Compound, System, Method, Remark, Result
aqueous cleavage of the Ti-N bond of Ti(NH2)3-NHTi(NH2)3 (a cluster model of a nitrogen-rich nitride of Ti) by OH⁻, hydrolysis in 1 M etchant with 3 extra explicit solvent waters, ωB97M-V/SMD//B3LYP-D4, "this method missed its lab check; the metal has fewer neighbors than in many solids, so may react far more easily than its film; the metal may hold too few waters; ωB97M-V's barriers on metals are below measured ones; forms with a further bridge, which can be much lower, were left out", gas-phase electronic term ΔE‡_gas of the Gibbs energy of activation at 25 °C -44.6 kJ/mol; continuum solvation contribution to the Gibbs energy of activation at 25 °C 74.7 kJ/mol; zero-point component ΔE_ZPE of the Gibbs activation energy at 25 °C -2.0 kJ/mol; thermal enthalpy component of the free energy barrier at 25 °C -3.2 kJ/mol
aqueous oxidation of the Si-Si bond of SiH(OSiH3)(SiH3)-SiH3 (a cluster model of silicon's native oxide) by H2SO5, "3 more explicit waters, c(etchant) = 1 mol/L, etchant preassembled, oxidation in multiple steps", ωB97M-V/SMD//B3LYP-D4, this method missed its lab check, gas-phase electronic term ΔE‡_gas of the Gibbs energy of activation at 25 °C -0.6 kJ/mol; continuum solvation contribution to the Gibbs energy of activation at 25 °C 56.5 kJ/mol; zero-point component ΔE_ZPE of the Gibbs activation energy at 25 °C -2.3 kJ/mol; thermal enthalpy component of the free energy barrier at 25 °C 0.4 kJ/mol; −TΔS contribution to ΔG‡ at 25 °C 54.8 kJ/mol
wet-etch step in which aqueous HF2⁻ cleaves the Si-Si bond of SiH2-SiH2 in the SiH2(SiH2)5 ring representing amorphous silicon, "with 3 extra explicit water molecules and 1 M etchant, via an associative route", ωB97M-V/SMD//B3LYP-D4, this method missed its lab check, gas-phase electronic term ΔE‡_gas of the Gibbs energy of activation at 25 °C -19.8 kJ/mol; continuum solvation contribution to the Gibbs energy of activation at 25 °C 70.3 kJ/mol; zero-point component ΔE_ZPE of the Gibbs activation energy at 25 °C -2.4 kJ/mol; thermal enthalpy component of the free energy barrier at 25 °C 0.3 kJ/mol; −TΔS contribution to ΔG‡ at 25 °C 53.4 kJ/mol
Ti-O bond scission in TiF3-OSi(OH)3 (Ti silicate cluster model) by H2O2 in water without O-O bond cleavage, "3 additional explicit water molecules, 1 M etchant, pathway in which the metal first binds the incoming group", ωB97M-V/SMD//B3LYP-D4, "this method missed its lab check; the metal has fewer neighbors than in many solids, so may react far more easily than its film; the metal may hold too few waters; ωB97M-V's barriers on metals are below measured ones; forms with a further bridge, which can be much lower, were left out", gas-phase electronic term ΔE‡_gas of the Gibbs energy of activation at 25 °C 81.6 kJ/mol; continuum solvation contribution to the Gibbs energy of activation at 25 °C -45.9 kJ/mol; zero-point component ΔE_ZPE of the Gibbs activation energy at 25 °C -2.3 kJ/mol; thermal enthalpy component of the free energy barrier at 25 °C -1.3 kJ/mol; −TΔS contribution to ΔG‡ at 25 °C 1.8 kJ/mol
"Si-H bond oxidation by H2O2 together with F⁻ in water, with the Si(SiH3)2(OH)-H cluster representing silicon", "3 more explicit waters, c(etchant) = 1 mol/L, etchant preassembled, oxidation in multiple steps", ωB97M-V/SMD//B3LYP-D4, this method missed its lab check, gas-phase electronic term ΔE‡_gas of the Gibbs energy of activation at 25 °C -34.0 kJ/mol; continuum solvation contribution to the Gibbs energy of activation at 25 °C 85.2 kJ/mol; zero-point component ΔE_ZPE of the Gibbs activation energy at 25 °C -7.1 kJ/mol; thermal enthalpy component of the free energy barrier at 25 °C 0.8 kJ/mol; −TΔS contribution to ΔG‡ at 25 °C 49.7 kJ/mol
"attack by H2O2, with retention of its O–O bond, that ruptures the Al–O bond of an AlF2(H2O)-OAl(OH)2(H2O) cluster representing Al2O3 in aqueous medium", "3 additional explicit water molecules, 1 M etchant, pathway in which the metal first binds the incoming group", ωB97M-V/SMD//B3LYP-D4, "this method missed its lab check; the metal has fewer neighbors than in many solids, so may react far more easily than its film; the metal may hold too few waters; ωB97M-V's barriers on metals are below measured ones; forms with a further bridge, which can be much lower, were left out", gas-phase electronic term ΔE‡_gas of the Gibbs energy of activation at 25 °C 20.6 kJ/mol; continuum solvation contribution to the Gibbs energy of activation at 25 °C 29.7 kJ/mol; zero-point component ΔE_ZPE of the Gibbs activation energy at 25 °C 2.3 kJ/mol; thermal enthalpy component of the free energy barrier at 25 °C -5.4 kJ/mol; −TΔS contribution to ΔG‡ at 25 °C 12.0 kJ/mol
"oxidative attack of aqueous H2O2, together with NH3, on the Ge–Si bond of the SiGe model cluster Ge(SiH3)(OH)2-SiH3", "3 more explicit waters, c(etchant) = 1 mol/L, etchant preassembled, oxidation in multiple steps", ωB97M-V/SMD//B3LYP-D4, this method missed its lab check; ωB97M-V's barriers for Ge and SiGe are far above those from measured etch rates, gas-phase electronic term ΔE‡_gas of the Gibbs energy of activation at 25 °C -21.3 kJ/mol; continuum solvation contribution to the Gibbs energy of activation at 25 °C -2.6 kJ/mol; zero-point component ΔE_ZPE of the Gibbs activation energy at 25 °C 12.0 kJ/mol; thermal enthalpy component of the free energy barrier at 25 °C -2.9 kJ/mol
the aqueous cleavage of the Si-Si bond of Si(SiH3)F2-SiH3 (a cluster model of silicon) by F⁻, "1 further explicit water, etchant at 1 mol/L, associative path", ωB97M-V/SMD//B3LYP-D4, "this method missed its lab check; rough, as its top isn't a saddle; with so few waters the barrier may be far off", gas-phase electronic term ΔE‡_gas of the Gibbs energy of activation at 25 °C 73.1 kJ/mol; continuum solvation contribution to the Gibbs energy of activation at 25 °C -4.5 kJ/mol; zero-point component ΔE_ZPE of the Gibbs activation energy at 25 °C -5.9 kJ/mol; thermal enthalpy component of the free energy barrier at 25 °C -1.0 kJ/mol; −TΔS contribution to ΔG‡ at 25 °C 1.1 kJ/mol
B–O bond breaking by OH⁻(aq) in the B(OH)2-OSi(OH)3 cluster model of borosilicate glass, "with 4 extra explicit water molecules and 1 M etchant, via an associative route", ωB97M-V/SMD//B3LYP-D4, this method missed its lab check, gas-phase electronic term ΔE‡_gas of the Gibbs energy of activation at 25 °C 15.7 kJ/mol; continuum solvation contribution to the Gibbs energy of activation at 25 °C 28.1 kJ/mol; zero-point component ΔE_ZPE of the Gibbs activation energy at 25 °C -3.0 kJ/mol; thermal enthalpy component of the free energy barrier at 25 °C 0.3 kJ/mol; −TΔS contribution to ΔG‡ at 25 °C -0.4 kJ/mol
Si-O bond breaking by H3PO4(aq) in SiO2 modeled as a Si(OH)3-OSi(OH)3 cluster, "with 4 extra explicit water molecules and 1 M etchant, via an associative route", ωB97M-V/SMD//B3LYP-D4, this method missed its lab check, gas-phase electronic term ΔE‡_gas of the Gibbs energy of activation at 25 °C -30.8 kJ/mol; continuum solvation contribution to the Gibbs energy of activation at 25 °C 35.9 kJ/mol; zero-point component ΔE_ZPE of the Gibbs activation energy at 25 °C 4.7 kJ/mol; thermal enthalpy component of the free energy barrier at 25 °C -7.5 kJ/mol; −TΔS contribution to ΔG‡ at 25 °C 72.6 kJ/mol
aqueous oxidation of the Ge-Ge bond of GeH3-GeH3 (a cluster model of germanium) by ClO⁻, "3 extra explicit waters, c(etchant) = 1 mol/L, oxidation in one step", ωB97M-V/SMD//B3LYP-D4, "this method missed its lab check; only the oxidant's O transfer was searched, and its Cl transfer may be much faster; ωB97M-V's barriers for Ge and SiGe are far above those from measured etch rates", gas-phase electronic term ΔE‡_gas of the Gibbs energy of activation at 25 °C 18.2 kJ/mol; continuum solvation contribution to the Gibbs energy of activation at 25 °C 48.7 kJ/mol; zero-point component ΔE_ZPE of the Gibbs activation energy at 25 °C 8.3 kJ/mol; thermal enthalpy component of the free energy barrier at 25 °C -1.7 kJ/mol; −TΔS contribution to ΔG‡ at 25 °C 56.2 kJ/mol
"aqueous cleavage of the Si-Si bond of SiH-Si at a corner of a ten-atom cage cut from silicon and capped with H, as on a (111) face (a cluster model of silicon) by HF with H3O⁺", "microsolvated by 3 additional H2O, c(preassociated etchant) = 1 mol/L, direct path without an adduct", ωB97M-V/SMD//B3LYP-D4, this method missed its lab check, gas-phase electronic term ΔE‡_gas of the Gibbs energy of activation at 25 °C 172.6 kJ/mol; continuum solvation contribution to the Gibbs energy of activation at 25 °C -76.0 kJ/mol; zero-point component ΔE_ZPE of the Gibbs activation energy at 25 °C 4.4 kJ/mol; thermal enthalpy component of the free energy barrier at 25 °C 2.0 kJ/mol; −TΔS contribution to ΔG‡ at 25 °C 50.7 kJ/mol
aqueous oxidation of the Ge-Ge bond of Ge(OGeH3)3-GeH3 (a cluster model of germanium under its native oxide) by peracetic acid, "3 additional explicit water molecules, 1 M etchant, stepwise oxidation", ωB97M-V/SMD//B3LYP-D4, "this method missed its lab check; B3LYP-D4 and ωB97M-V disagree, so the saddle may be misplaced; ωB97M-V's barriers for Ge and SiGe are far above those from measured etch rates", gas-phase electronic term ΔE‡_gas of the Gibbs energy of activation at 25 °C 65.7 kJ/mol; continuum solvation contribution to the Gibbs energy of activation at 25 °C -22.7 kJ/mol; zero-point component ΔE_ZPE of the Gibbs activation energy at 25 °C 2.3 kJ/mol; thermal enthalpy component of the free energy barrier at 25 °C 0.0 kJ/mol; −TΔS contribution to ΔG‡ at 25 °C 60.5 kJ/mol
"Si nitride Si-N bond cleavage by OH⁻ (SiF3-NHSi(NH2)3 cluster, aqueous phase)", "with 3 extra explicit water molecules and 1 M etchant, via an associative route", ωB97M-V/SMD//B3LYP-D4, this method missed its lab check; ωB97M-V's Si-N barriers are far below those from measured etch rates, gas-phase electronic term ΔE‡_gas of the Gibbs energy of activation at 25 °C 84.8 kJ/mol; continuum solvation contribution to the Gibbs energy of activation at 25 °C -16.0 kJ/mol; zero-point component ΔE_ZPE of the Gibbs activation energy at 25 °C -11.2 kJ/mol; thermal enthalpy component of the free energy barrier at 25 °C -3.2 kJ/mol; −TΔS contribution to ΔG‡ at 25 °C 9.3 kJ/mol
Si-Ge bond breaking by F⁻(aq) in SiGe modeled as a Si(GeH3)(OH)2-GeH3 cluster, "with 2 extra explicit water molecules and 1 M etchant, via an associative route", ωB97M-V/SMD//B3LYP-D4, this method missed its lab check; ωB97M-V's barriers for Ge and SiGe are far above those from measured etch rates, gas-phase electronic term ΔE‡_gas of the Gibbs energy of activation at 25 °C -163.6 kJ/mol; continuum solvation contribution to the Gibbs energy of activation at 25 °C 120.8 kJ/mol; zero-point component ΔE_ZPE of the Gibbs activation energy at 25 °C 9.7 kJ/mol; thermal enthalpy component of the free energy barrier at 25 °C -1.0 kJ/mol; −TΔS contribution to ΔG‡ at 25 °C 52.9 kJ/mol
HF-induced splitting of the Si–N bond in a water-solvated silicon nitride cluster (Si(OH)3-NH2), "cluster-continuum, 1 added explicit waters, etchant at 1 M, addition–elimination via an adduct", ωB97M-V/SMD//B3LYP-D4, this method missed its lab check; another of the molecules may react from a side branch more easily; ωB97M-V's Si-N barriers are far below those from measured etch rates, gas-phase electronic term ΔE‡_gas of the Gibbs energy of activation at 25 °C 12.0 kJ/mol; continuum solvation contribution to the Gibbs energy of activation at 25 °C -40.3 kJ/mol; zero-point component ΔE_ZPE of the Gibbs activation energy at 25 °C 15.9 kJ/mol; thermal enthalpy component of the free energy barrier at 25 °C -3.0 kJ/mol; −TΔS contribution to ΔG‡ at 25 °C 46.5 kJ/mol
"H3PO4-mediated Si-O bond rupture of Si(C(CH3)3)(OH)2-OSiH3 in aqueous solution, a cluster model of a low-dielectric-constant film or silane monolayer", "with 3 extra explicit water molecules and 1 M etchant, via an associative route", ωB97M-V/SMD//B3LYP-D4, this method missed its lab check, gas-phase electronic term ΔE‡_gas of the Gibbs energy of activation at 25 °C -20.9 kJ/mol; continuum solvation contribution to the Gibbs energy of activation at 25 °C 42.9 kJ/mol; zero-point component ΔE_ZPE of the Gibbs activation energy at 25 °C 14.4 kJ/mol; thermal enthalpy component of the free energy barrier at 25 °C -5.1 kJ/mol; −TΔS contribution to ΔG‡ at 25 °C 69.2 kJ/mol
Si-H bond cleavage in Si(SiH3)3-H (Si cluster model) by aqueous HF, "with 2 extra explicit water molecules and 1 M etchant, via an associative route", ωB97M-V/SMD//B3LYP-D4, this method missed its lab check, gas-phase electronic term ΔE‡_gas of the Gibbs energy of activation at 25 °C 113.4 kJ/mol; continuum solvation contribution to the Gibbs energy of activation at 25 °C -18.6 kJ/mol; zero-point component ΔE_ZPE of the Gibbs activation energy at 25 °C -8.5 kJ/mol; thermal enthalpy component of the free energy barrier at 25 °C 1.3 kJ/mol; −TΔS contribution to ΔG‡ at 25 °C 46.5 kJ/mol
water attack on B(OH)2–OSi(OH)3 with B–O bond rupture in the aqueous phase (molecular model of borosilicate glass), "cluster-continuum, 1 added explicit waters, pure H2O, addition–elimination via an adduct", ωB97M-V/SMD//B3LYP-D4, this method missed its lab check, gas-phase electronic term ΔE‡_gas of the Gibbs energy of activation at 25 °C 36.5 kJ/mol; continuum solvation contribution to the Gibbs energy of activation at 25 °C 0.4 kJ/mol; zero-point component ΔE_ZPE of the Gibbs activation energy at 25 °C 3.0 kJ/mol; thermal enthalpy component of the free energy barrier at 25 °C -6.3 kJ/mol; −TΔS contribution to ΔG‡ at 25 °C 49.4 kJ/mol
the aqueous cleavage of the In-N bond of In(OH)2(H2O)-NHIn(OH)2(H2O) (a cluster model of InN) by HCl, "3 further explicit waters, etchant at 1 mol/L, its parts already together, a path on which the metal first binds the new group", ωB97M-V/SMD//B3LYP-D4, "this method missed its lab check; the metal has fewer neighbors than in many solids, so may react far more easily than its film; the metal may hold too few waters; ωB97M-V's barriers on metals are below measured ones; forms with a further bridge, which can be much lower, were left out", gas-phase electronic term ΔE‡_gas of the Gibbs energy of activation at 25 °C 79.2 kJ/mol; continuum solvation contribution to the Gibbs energy of activation at 25 °C -22.2 kJ/mol; zero-point component ΔE_ZPE of the Gibbs activation energy at 25 °C -1.4 kJ/mol; thermal enthalpy component of the free energy barrier at 25 °C -3.6 kJ/mol; −TΔS contribution to ΔG‡ at 25 °C 8.6 kJ/mol
the aqueous cleavage of the Si-Ge bond of SiH3-GeH3 (a cluster model of SiGe) by F⁻ with NH4⁺, "3 further explicit waters, etchant at 1 mol/L, its parts already together, associative path", ωB97M-V/SMD//B3LYP-D4, this method missed its lab check; ωB97M-V's barriers for Ge and SiGe are far above those from measured etch rates, gas-phase electronic term ΔE‡_gas of the Gibbs energy of activation at 25 °C 45.8 kJ/mol; continuum solvation contribution to the Gibbs energy of activation at 25 °C -16.5 kJ/mol; zero-point component ΔE_ZPE of the Gibbs activation energy at 25 °C -2.8 kJ/mol; thermal enthalpy component of the free energy barrier at 25 °C 0.2 kJ/mol; −TΔS contribution to ΔG‡ at 25 °C 47.0 kJ/mol
"the aqueous cleavage of the Zn-O bond of Zn(OH)(H2O)2-OIn(OH)2(H2O) (a cluster model of an oxide of In, Ga, Zn or Sn, such as IGZO or ITO) by HF2⁻", "3 further explicit waters, etchant at 1 mol/L, a path on which the metal first binds the new group", ωB97M-V/SMD//B3LYP-D4, "this method missed its lab check; the metal has fewer neighbors than in many solids, so may react far more easily than its film; the metal may hold too few waters; ωB97M-V's barriers on metals are below measured ones; forms with a further bridge, which can be much lower, were left out", gas-phase electronic term ΔE‡_gas of the Gibbs energy of activation at 25 °C 2.9 kJ/mol; continuum solvation contribution to the Gibbs energy of activation at 25 °C 29.2 kJ/mol; zero-point component ΔE_ZPE of the Gibbs activation energy at 25 °C -4.0 kJ/mol; thermal enthalpy component of the free energy barrier at 25 °C -2.3 kJ/mol; −TΔS contribution to ΔG‡ at 25 °C 4.5 kJ/mol
Al-N bond breaking by H3PO4(aq) in AlN modeled as an Al(OH)2(H2O)-NH2 cluster, "3 additional explicit water molecules, 1 M etchant, pathway in which the metal first binds the incoming group", ωB97M-V/SMD//B3LYP-D4, "this method missed its lab check; the metal has fewer neighbors than in many solids, so may react far more easily than its film; the metal may hold too few waters; ωB97M-V's barriers on metals are below measured ones", gas-phase electronic term ΔE‡_gas of the Gibbs energy of activation at 25 °C 41.9 kJ/mol; continuum solvation contribution to the Gibbs energy of activation at 25 °C 21.7 kJ/mol; zero-point component ΔE_ZPE of the Gibbs activation energy at 25 °C -14.8 kJ/mol; thermal enthalpy component of the free energy barrier at 25 °C 1.8 kJ/mol; −TΔS contribution to ΔG‡ at 25 °C -7.2 kJ/mol
"attack by H2O2, with retention of its O–O bond, that ruptures the In–O bond of an InF2(H2O)-OIn(OH)2(H2O) cluster representing In2O3 in aqueous medium", "3 additional explicit water molecules, 1 M etchant, pathway in which the metal first binds the incoming group", ωB97M-V/SMD//B3LYP-D4, "this method missed its lab check; a structure keeps a stray imaginary mode; the metal has fewer neighbors than in many solids, so may react far more easily than its film; the metal may hold too few waters; ωB97M-V's barriers on metals are below measured ones; forms with a further bridge, which can be much lower, were left out", gas-phase electronic term ΔE‡_gas of the Gibbs energy of activation at 25 °C 134.5 kJ/mol; continuum solvation contribution to the Gibbs energy of activation at 25 °C -72.2 kJ/mol; zero-point component ΔE_ZPE of the Gibbs activation energy at 25 °C -11.2 kJ/mol; thermal enthalpy component of the free energy barrier at 25 °C 3.1 kJ/mol; −TΔS contribution to ΔG‡ at 25 °C -8.1 kJ/mol
the aqueous cleavage of the Ge-Ge bond of GeH2(GeH3)-GeH3 (a cluster model of germanium) by F⁻, "6 further explicit waters, etchant at 1 mol/L, direct path with no adduct", ωB97M-V/SMD//B3LYP-D4, this method missed its lab check; ωB97M-V's barriers for Ge and SiGe are far above those from measured etch rates, gas-phase electronic term ΔE‡_gas of the Gibbs energy of activation at 25 °C 64.6 kJ/mol; continuum solvation contribution to the Gibbs energy of activation at 25 °C 44.2 kJ/mol; zero-point component ΔE_ZPE of the Gibbs activation energy at 25 °C -13.2 kJ/mol; thermal enthalpy component of the free energy barrier at 25 °C 3.3 kJ/mol; −TΔS contribution to ΔG‡ at 25 °C 46.7 kJ/mol
aqueous Si-Si bond oxidation by H2O2 with added HF in the SiH2(OH)-SiH3 cluster used to model silicon, "3 more explicit waters, c(etchant) = 1 mol/L, etchant preassembled, oxidation in multiple steps", ωB97M-V/SMD//B3LYP-D4, this method missed its lab check, gas-phase electronic term ΔE‡_gas of the Gibbs energy of activation at 25 °C 31.3 kJ/mol; continuum solvation contribution to the Gibbs energy of activation at 25 °C 20.8 kJ/mol; zero-point component ΔE_ZPE of the Gibbs activation energy at 25 °C -3.0 kJ/mol; thermal enthalpy component of the free energy barrier at 25 °C -1.4 kJ/mol; −TΔS contribution to ΔG‡ at 25 °C 52.0 kJ/mol
Si cluster model Si(SiH3)(OH)2-H undergoing Si-H oxidation by H2SO5 in water, "3 more explicit waters, c(etchant) = 1 mol/L, etchant preassembled, oxidation in multiple steps", ωB97M-V/SMD//B3LYP-D4, this method missed its lab check, gas-phase electronic term ΔE‡_gas of the Gibbs energy of activation at 25 °C 30.1 kJ/mol; continuum solvation contribution to the Gibbs energy of activation at 25 °C 19.5 kJ/mol; zero-point component ΔE_ZPE of the Gibbs activation energy at 25 °C -3.1 kJ/mol; thermal enthalpy component of the free energy barrier at 25 °C 0.2 kJ/mol; −TΔS contribution to ΔG‡ at 25 °C 50.2 kJ/mol
aqueous-phase reaction of OH⁻ with Ge(GeH3)(OH)2-GeH3 (Ge cluster model) that breaks the Ge-Ge bond, "cluster-continuum, 1 added explicit waters, etchant at 1 M, addition–elimination via an adduct", ωB97M-V/SMD//B3LYP-D4, this method missed its lab check; with so few waters the barrier may be far off; ωB97M-V's barriers for Ge and SiGe are far above those from measured etch rates, gas-phase electronic term ΔE‡_gas of the Gibbs energy of activation at 25 °C 21.7 kJ/mol; continuum solvation contribution to the Gibbs energy of activation at 25 °C 45.5 kJ/mol; zero-point component ΔE_ZPE of the Gibbs activation energy at 25 °C -14.0 kJ/mol; thermal enthalpy component of the free energy barrier at 25 °C -2.3 kJ/mol; −TΔS contribution to ΔG‡ at 25 °C 6.4 kJ/mol
the aqueous cleavage of the Sc-N bond of ScCl2(H2O)-NHSc(OH)2(H2O) (a cluster model of ScN) by F⁻, "3 further explicit waters, etchant at 1 mol/L, a path on which the metal first binds the new group", ωB97M-V/SMD//B3LYP-D4, "this method missed its lab check; the metal has fewer neighbors than in many solids, so may react far more easily than its film; the metal may hold too few waters; ωB97M-V's barriers on metals are below measured ones; forms with a further bridge, which can be much lower, were left out", gas-phase electronic term ΔE‡_gas of the Gibbs energy of activation at 25 °C -22.4 kJ/mol; continuum solvation contribution to the Gibbs energy of activation at 25 °C 81.4 kJ/mol; zero-point component ΔE_ZPE of the Gibbs activation energy at 25 °C -0.7 kJ/mol; thermal enthalpy component of the free energy barrier at 25 °C -4.3 kJ/mol; −TΔS contribution to ΔG‡ at 25 °C 9.2 kJ/mol
the aqueous oxidation of the Si-Ge bond of Si(GeH3)3-GeH3 (a cluster model of SiGe) by ClO⁻, "3 further explicit waters, etchant at 1 mol/L, one-step oxidation", ωB97M-V/SMD//B3LYP-D4, "this method missed its lab check; only the oxidant's O transfer was searched, and its Cl transfer may be much faster; ωB97M-V's barriers for Ge and SiGe are far above those from measured etch rates", gas-phase electronic term ΔE‡_gas of the Gibbs energy of activation at 25 °C -66.2 kJ/mol; continuum solvation contribution to the Gibbs energy of activation at 25 °C 74.7 kJ/mol; zero-point component ΔE_ZPE of the Gibbs activation energy at 25 °C 6.4 kJ/mol; thermal enthalpy component of the free energy barrier at 25 °C -0.8 kJ/mol; −TΔS contribution to ΔG‡ at 25 °C 60.7 kJ/mol
aqueous oxidation of the Ge-H bond of Ge(GeH3)3-H (a cluster model of germanium) by H2O2 with F⁻, "3 extra explicit H2O, preassociated etchant at 1 mol/L, concerted oxidation", ωB97M-V/SMD//B3LYP-D4, "this method missed its lab check; B3LYP-D4 and ωB97M-V disagree, so the saddle may be misplaced; probably too high, as this functional overestimates saddles with a long O-O bond; ωB97M-V's barriers for Ge and SiGe are far above those from measured etch rates", gas-phase electronic term ΔE‡_gas of the Gibbs energy of activation at 25 °C 113.5 kJ/mol; continuum solvation contribution to the Gibbs energy of activation at 25 °C 4.4 kJ/mol; zero-point component ΔE_ZPE of the Gibbs activation energy at 25 °C -9.2 kJ/mol; thermal enthalpy component of the free energy barrier at 25 °C 4.7 kJ/mol; −TΔS contribution to ΔG‡ at 25 °C 43.1 kJ/mol
"oxidative attack of aqueous H2O2, together with HF, on the Si–Ge bond of the SiGe model cluster SiH(GeH3)2-GeH3", "3 more explicit waters, c(etchant) = 1 mol/L, etchant preassembled, oxidation in multiple steps", ωB97M-V/SMD//B3LYP-D4, this method missed its lab check; ωB97M-V's barriers for Ge and SiGe are far above those from measured etch rates, gas-phase electronic term ΔE‡_gas of the Gibbs energy of activation at 25 °C 93.7 kJ/mol; continuum solvation contribution to the Gibbs energy of activation at 25 °C -5.8 kJ/mol; zero-point component ΔE_ZPE of the Gibbs activation energy at 25 °C -4.6 kJ/mol; thermal enthalpy component of the free energy barrier at 25 °C 0.1 kJ/mol; −TΔS contribution to ΔG‡ at 25 °C 54.9 kJ/mol